{"formula": "Po2Te3", "sg": "R-3m", "xc": "DFT-PBEsol", "ΔE_f [eV/atom]": 0.00}